Simulation summary

With DFT-r2SCAN, we obtain for PdRu₂Sc₄Zn [R-3m] a mean Bader basin volume (Sc) of 10.6 Å³, a mean Bader basin volume (Ru) of 25.9 Å³, a mean Bader basin volume (Pd) of 23.0 Å³ and a mean Bader basin volume (Zn) of 19.0 Å³.
Calculations on Bi₂La₅Sb₂ [Cmce] with r2SCAN+rVV10 yield a mean Bader basin volume (La) of 26.2 Å³, a mean Bader basin volume (Bi) of 47.1 Å³ and a mean Bader basin volume (Sb) of 39.5 Å³.
Calculations on Ca₃Ga₂Pd₃ [Cmcm] with DFT-r2SCAN yield a mean Bader basin volume (Ca) of 14.7 Å³, a mean Bader basin volume (Pd) of 29.0 Å³ and a mean Bader basin volume (Ga) of 20.0 Å³.
Calculations on GaNi₁₅Si₄ [P4/mmm] with DFT-r2SCAN yield a mean Bader basin volume (Ni) of 10.5 Å³, a mean Bader basin volume (Ga) of 10.8 Å³ and a mean Bader basin volume (Si) of 10.7 Å³.
Calculations on LaRhAu2 [I4/mmm] with DFT-r2SCAN yield a mean Bader basin volume (La) of 18.3 Å³, a mean Bader basin volume (Rh) of 19.3 Å³ and a mean Bader basin volume (Au) of 20.8 Å³.
Calculations on BaCrF₅ [P2₁2₁2₁] with r2SCAN+U yield a mean Bader basin volume (Ba) of 23.1 Å³, a mean Bader basin volume (Cr) of 7.4 Å³ and a mean Bader basin volume (F) of 13.4 Å³.
Calculations on Mg₃O₄Zn [P-43m] with DFT-r2SCAN yield a mean Bader basin volume (Mg) of 5.1 Å³, a mean Bader basin volume (Zn) of 11.2 Å³ and a mean Bader basin volume (O) of 17.1 Å³.
Calculations on Ru₆Sc₅W [Cmmm] with DFT-r2SCAN yield a mean Bader basin volume (Sc) of 9.8 Å³, a mean Bader basin volume (W) of 15.4 Å³ and a mean Bader basin volume (Ru) of 21.2 Å³.